Computed values

a-InGaZnO4, Ga atom (neighbours O at 1.85, 1.85, 1.87 and 1.87 Å; nearest metal Ga at 3.03 Å; 3.84 Å from the defect) at interstitial H (charge +1; as a hydroxyl; nearest metals Zn at 2.2 Å, Zn at 2.4 Å, In at 2.5 Å, Ga at 2.7 Å and Ga at 2.8 Å)
functional: LAK on r2SCAN geometries
remark: such values missed their lab check; a learned potential made the glass
nuclear quadrupole coupling constant C_Q of ⁷¹Ga: 14.4 MHz
asymmetry parameter η of the electric field gradient tensor: 0.78

amorphous 1:2:1 indium-gallium-zinc oxide, Ga atom (bonded to 5 O; 3.88 Å from the defect) at an O vacancy (charge +2; the missing O was bonded to 3 Ga; nearest metals Ga at 2.5 Å, Ga at 2.6 Å, Ga at 2.8 Å, Zn at 3.5 Å and Ga at 3.6 Å)
functional: HSE06 on r2SCAN geometries
remark: such values missed their lab check; a learned potential made the glass; includes a lasting rearrangement of the glass
nuclear quadrupole coupling constant C_Q of ⁷¹Ga: -11.6 MHz

a-In-Ga-O (cation ratio In:Ga = 1:1), Ga atom (bonded to 5 O at 1.92 to 2.01 Å), quenched sample no. 1, free of defects
functional: HSE06 on r2SCAN geometries
remark: such values missed their lab check; a learned potential made the glass
nuclear quadrupole coupling constant C_Q of ⁷¹Ga: 11.6 MHz

a-Ga2O3, Ga atom (bonded to 5 O; 3.83 Å from the defect) at an O vacancy holding one H (charge -1; as H on metal; the missing O was bonded to 3 Ga; nearest metals Ga at 1.6 Å, Ga at 1.6 Å, Ga at 2.1 Å, Ga at 3.3 Å and Ga at 3.4 Å)
functional: r²SCAN
remark: such values missed their lab check; a learned potential made the glass; metals trap two of the electrons, and in HSE06 such forms are almost never as stable as charge +1
nuclear quadrupole coupling constant C_Q of ⁷¹Ga: -15.2 MHz
asymmetry parameter η of the electric field gradient tensor: 0.62

amorphous In-Ga-Zn oxide (In:Ga:Zn = 1:3:2), Ga atom (bonded to 4 O; 3.24 Å from the defect) at an O vacancy holding two H (charge 0; as two H on metals; the missing O was bonded to 2 In and 1 Ga; nearest metals In at 1.8 Å, Ga at 1.8 Å, In at 2.3 Å, Ga at 3.1 Å and Ga at 3.2 Å)
functional: r²SCAN
remark: such values missed their lab check; a learned potential made the glass
nuclear quadrupole coupling constant C_Q of ⁷¹Ga: 23.0 MHz
asymmetry parameter η of the electric field gradient tensor: 0.45

amorphous 1:4:1 indium-gallium-zinc oxide, Ga atom (bonded to 4 O at 1.79 to 1.87 Å), quenched sample no. 2, free of defects
functional: r²SCAN
remark: such values missed their lab check; a learned potential made the glass; the sign means little, as η is near 1
nuclear quadrupole coupling constant C_Q of ⁷¹Ga: -15.3 MHz
asymmetry parameter η of the electric field gradient tensor: 0.91

amorphous 2:2:1 indium-gallium-zinc oxide, Ga atom (bonded to 4 O at 1.84 to 1.90 Å), quenched sample no. 3, free of defects
functional: r2SCAN with semicore states
remark: such values missed their lab check; a learned potential made the glass; the sign means little, as η is near 1
nuclear quadrupole coupling constant C_Q of ⁷¹Ga: 14.3 MHz

amorphous 2:3:1 indium-gallium-zinc oxide, Ga atom (bonded to 4 O at 1.79 to 1.88 Å) (the higher in coupling of 2 such), quenched sample no. 2, free of defects
functional: r2SCAN with semicore states
remark: such values missed their lab check; a learned potential made the glass
nuclear quadrupole coupling constant C_Q of ⁷¹Ga: -24.2 MHz

amorphous 2:1:1 indium-gallium-zinc oxide, Ga atom (bonded to 5 O; to 4 O without the defect; 2.39 Å from the defect) at interstitial H (charge -1; as a hydroxyl; nearest metals Ga at 2.4 Å, Zn at 2.6 Å, Ga at 2.6 Å, Ga at 2.6 Å and In at 2.9 Å)
functional: r²SCAN
remark: such values missed their lab check; a learned potential made the glass; the structure isn't a minimum in HSE06; metals trap two of the electrons, and in HSE06 such forms are almost never as stable as charge +1; includes a lasting rearrangement of the glass
nuclear quadrupole coupling constant C_Q of ⁷¹Ga: 22.3 MHz
asymmetry parameter η of the electric field gradient tensor: 0.79

amorphous 3:1:1 indium-gallium-zinc oxide, Ga atom (with a share of the trapped electrons; neighbours O at 1.86, 1.88 and 1.95 Å; nearest metal Zn at 2.34 Å; 2.62 Å from the defect) at interstitial H (charge -1; as a hydroxyl; nearest metals Zn at 2.3 Å, Zn at 2.4 Å, Ga at 2.5 Å, Ga at 2.6 Å and In at 2.6 Å)
functional: HSE06 on r2SCAN geometries
remark: such values missed their lab check; a learned potential made the glass; it may ionize in a larger cell; metals trap two of the electrons, and in HSE06 such forms are almost never as stable as charge +1
nuclear quadrupole coupling constant C_Q of ⁷¹Ga: -27.4 MHz
asymmetry parameter η of the electric field gradient tensor: 0.77